## 21R-silicon carbide
DFT-LDA results
remark: doubtful: it includes the strain energy of another functional's geometry
energy relative to the P63mc structure: -0.87 meV/atom

## rock-salt ZnS in Fm-3m
DFT-LDA results
remark: doubtful: it includes the strain energy of another functional's geometry
energy relative to the P63mc structure: 272.2 meV/atom